Calculated properties

otherwise clean 2×1-reconstructed Si(001) under an in-plane strain of +3.0%, reaction SiH2Cl* → SiH2* + Cl* (decomposition of an adsorbed fragment; the group's Cl moves to a surface Si atom that is three or more bonds from its site, and its Si atom bonds to a surface Si atom that is two bonds from its site) at the two atoms of one dimer (Si-SiH2Cl and Si-Cl), 2.51 nm² simulation cell | HSE06-D3(BJ)//r2SCAN+rVV10 (remark: not checked against measurements; a bare dimer is flat rather than buckled in some state; on this stretched face a flat dimer may be lower; the path was followed in a higher electronic state; the reference surface relaxed to a lower form) | energy of reaction: -0.49 eV
CH$_2$CH* → C$_2$H$_2$* + H* on Al/Ru-terminated RuAl(110) | RPBE//rev-vdW-DF2 (remark: not checked against measurements) | energy change of the surface reaction, each species adsorbed on its own: -0.62 eV
elementary step CHCHCCH(O)CH$_2$CH$_2$CC* + * → CCHCCH(O)CH$_2$CH$_2$CC* + H* on Ir(100) | r2SCAN+rVV10//rev-vdW-DF2 (remark: not checked against measurements) | energy change of the surface reaction, each species adsorbed on its own: 0.21 eV
Me-amd loss from adsorbed Al(Me-amd)(C$_2$H$_5$)$_2$ on Al-terminated NiAl(100), giving adsorbed Al(C$_2$H$_5$)$_2$ and adsorbed Me-amd, Me-amd: N,N'-dimethylacetamidinate | rev-vdW-DF2 (remark: this method puts whole depositions too far uphill; a bond is so stretched that an adsorbate may be little more than its pieces) | energy change of the surface reaction, each species adsorbed on its own: 0.10 eV
otherwise H-passivated Ge(001)-2×1 surface, reaction B(C2H5)2* → BH(C2H5)* + C2H4(g) (β-hydride elimination; the group's β H atom goes to the B atom that bore the alkyl) at the two atoms of one dimer (Ge-B(C2H5)2 and Ge-H), 2.56 nm² simulation cell | ωB97M-V//r2SCAN+rVV10 with a CCSD(T) cluster correction (remark: not checked against measurements) | reaction energy with products at infinite separation: 1.61 eV
dissociation of adsorbed SiH$_2$I$_2$ into SiHI$_2$* and H* on Si-terminated MoSi$_2$(112) (tetragonal phase) bearing 1.8 C$_6$H$_6$ per nm², periodic surface cell of 1.65 square nanometres | RPBE//rev-vdW-DF2 (remark: not checked against measurements; an adsorbed state may be short-lived) | energy change of the surface reaction, each species adsorbed on its own: -0.78 eV
BH$_3$(a) → BH$_2$(a) + H(a) on the Rh(211) surface with a preadsorbed chlorine density of 5.6 atoms/nm², periodic surface cell of 1.07 square nanometres | r2SCAN+rVV10//rev-vdW-DF2 (remark: not checked against measurements; the slab's lower magnetic state isn't used) | energy change of the surface reaction, each species adsorbed on its own: -0.46 eV
the reaction CH2CCHNH* → CH2CCHN* + H* on Al/Cu-terminated θ-CuAl2(101) | RPBE//rev-vdW-DF2 (remark: not checked against measurements; the surface itself rearranges) | energy change of the surface reaction, each species adsorbed on its own: 0.63 eV
OH-terminated amorphous SiO$_2$ (4.1 OH nm⁻²), reaction O-H* + O-Ti(C5H5)(NMe2)2* → (O)2Ti(C5H5)(NMe2)* + HNMe2 (later ligand exchange; following O-H* + TiCp(NMe2)3 → O-Ti(C5H5)(NMe2)2* + HNMe2; the grafted Ti is bonded to one O of the surface), computational cell spanning 1.45 nm^2 | HSE06-D3(BJ)//r2SCAN+rVV10 with a ωB97M-V cluster correction (remark: not checked against measurements; one patch of a glass that a learned potential made) | reaction energy ΔE with the products at infinite separation: -0.04 eV | surface reaction energy before desorption of the gaseous product: -0.46 eV | ΔE$_{des}$ (gaseous product): 0.41 eV
reaction CCHCHCHC* → CCHCHCC* + H* on Al-terminated D023-ZrAl$_3$(110) | rev-vdW-DF2 (remark: not checked against measurements) | energy change of the surface reaction, each species adsorbed on its own: 0.20 eV
the reaction HI* → H* + I* on Ru(0001) precovered with 2.9 PF3 per nm², 1.02 nm² cell | optB88-vdW//rev-vdW-DF2 (remark: not checked against measurements) | energy change of the surface reaction, each species adsorbed on its own: -2.07 eV
elementary step PFO* + * → PF* + O* on Pt(111) | rev-vdW-DF2 (remark: not checked against measurements) | energy change of the surface reaction, each species adsorbed on its own: 0.69 eV
the reaction SiBr3Cl* → SiBr3* + Cl* on Si-terminated HfSi(210) (axes b < c < a) | optB88-vdW//rev-vdW-DF2 (remark: not checked against measurements) | energy change of the surface reaction, each species adsorbed on its own: -2.41 eV
the reaction ScBr3* + SiH3* → ScBr2* + SiH3Br* on Sc/Si-terminated ScSi(010) (axes c < a < b) | RPBE//rev-vdW-DF2 (remark: this method puts whole depositions too far uphill) | energy change of the surface reaction, each species adsorbed on its own: 1.76 eV
reaction Cu(dmap)* → Cu* + dmap* on Al/Cu-terminated η2-CuAl(001) (axes b < c < a), dmap: 1-dimethylamino-2-propoxide | rev-vdW-DF2 (remark: this method puts whole depositions too far uphill) | energy change of the surface reaction, each species adsorbed on its own: 0.02 eV
SiH$_3$Cl* scission to SiH$_2$Cl* + H* on Si-terminated PtSi (011) (axis convention b < a < c) precovered by 5.1 F nm⁻², periodic surface cell of 1.58 square nanometres | RPBE//rev-vdW-DF2 (remark: not checked against measurements; the surface itself rearranges; the layer rearranges into a higher form than its reference, and a lower one may exist; the products may have a lower form, or attract) | energy change of the surface reaction, each species adsorbed on its own: 0.91 eV
reaction Al(Me-amd)Cl2* → Al(Me-amd)Cl* + Cl* on Al-terminated Ni2Al3(10-11), Me-amd: N,N'-dimethylacetamidinate | optB88-vdW//rev-vdW-DF2 (remark: this method puts whole depositions too far uphill) | energy change of the surface reaction, each species adsorbed on its own: -0.37 eV
surface reaction CH$_3$NCH$_2$_ads → CH$_3$N_ads + CH$_2$_ads at the Co/Si-terminated (110) surface of CoSi$_2$ | rev-vdW-DF2 (remark: not checked against measurements) | energy change of the surface reaction, each species adsorbed on its own: -0.74 eV
reaction Hf(N(CH3)2)4(NH3)* → Hf(N(CH3)2)4(NH2)* + H* on Hf/N-terminated HfN(100) | r2SCAN+rVV10//rev-vdW-DF2 (remark: this method puts whole depositions too far uphill) | energy change of the surface reaction, each species adsorbed on its own: -2.22 eV
(0001)-oriented α-Al$_2$O$_3$ with a hydroxylated surface, 15.3 bridge-bonded OH per nm², reaction O-H* + Ga2Cl6 → O-Ga2Cl5* + HCl (first ligand exchange), 1.37 nm² simulation cell | rev-vdW-DF2//r2SCAN+rVV10 (remark: not checked against measurements) | reaction energy at the most stable site found, from separated reactants to separated products: -1.44 eV
H transfer to the surface (SiH$_2$I$_2$* → SiHI$_2$* + H*) on the Si-terminated (112) slab of tetragonal WSi$_2$ with a preadsorbed I layer of 5.6 atoms nm⁻², periodic surface cell of 1.24 square nanometres | optB88-vdW//rev-vdW-DF2 (remark: not checked against measurements; the surface itself rearranges; the layer rearranges into a higher form than its reference, and a lower one may exist; the layer has a lower arrangement that the search missed; may include a further rebuilding of the surface) | energy change of the surface reaction, each species adsorbed on its own: 0.45 eV
phosphosilicate glass (PSG) with P:Si = 1:8 (Si$_{32}$P$_4$O$_{74}$ model), reaction P-O + HBr → P-Br + H-O of one molecule with one P-O bond, one representative 1.55 Å P–O bond in a 152° P–O–Si linkage, with 4 O ligands on the attacked P and 1 P and 1 Si on the leaving O | r2SCAN on r2SCAN+rVV10 geometries (remark: the same calculation in r2SCAN+rVV10 missed its lab check on reaction energies; the glass is a bond-switching model) | ΔE$_{rxn}$ (vs. free molecule + empty glass, negative = favourable): 1.55 eV
reaction SiH$_3$F* → SiH$_2$F* + H* on Si-terminated ZrSi$_2$(021) (axes c < a < b) | r2SCAN+rVV10//rev-vdW-DF2 (remark: not checked against measurements) | energy change of the surface reaction, each species adsorbed on its own: -1.33 eV
Ga$_2$O$_3$ in non-crystalline form, reaction Ga-O + H2 → Ga-H + H-O of one molecule with one Ga-O bond, scission of a representative 1.92 Å bond, with 5 O around the attacked gallium and 3 Ga around the leaving oxygen, whose other bonds lie 113° and 115° from it | PBE0-D3(BJ) on r2SCAN+rVV10 geometries (remark: the same calculation in r2SCAN+rVV10 missed its lab check on reaction energies; a learned potential made the glass; other bonds change too; the search is unsure in glasses with a metal; reducing the cations instead may be far more favourable) | ΔE$_{rxn}$ (vs. free molecule + empty glass, negative = favourable): 0.98 eV
chlorine loss from adsorbed SiCl$_3$CH$_3$ (SiCl$_3$CH$_3$* → SiCl$_2$CH$_3$* + Cl*) on the Ni/Si-terminated NiSi(010) slab with bulk axes b < a < c | rev-vdW-DF2 (remark: not checked against measurements) | energy change of the surface reaction, each species adsorbed on its own: -1.10 eV
step BH$_3$* + I* → BH$_2$* + HI* on Mo(110) with a preadsorbed I coverage of 6.2 nm⁻², periodic surface cell of 1.12 square nanometres | optB88-vdW//rev-vdW-DF2 (remark: not checked against measurements) | energy change of the surface reaction, each species adsorbed on its own: 1.79 eV